Computed values

| compound | case | method | remark | result |
|---|---|---|---|---|
| gas-phase dissociative ionization e⁻ + Si(nBu)Cl2 → Si(nBu)Cl + Cl⁺ + 2 e⁻ | - | ωB97M-V//ωB97X-D3(BJ) | not checked against measurements | 0 K thermochemical threshold energy 16.25 eV |
| N-vacancy defect near the interface of pseudomorphically strained Al0.25Ga0.75N on GaN(0001) | 6.2 Å into GaN from interface 2, N-face GaN (000-1) / Al0.25Ga0.75N, 4-fold Ga coordination | HSE06 | one site in one model; this method missed its lab check | isotropic part of the 69Ga hyperfine tensor at the atom with the largest spin, charge state +2 66.7 MHz |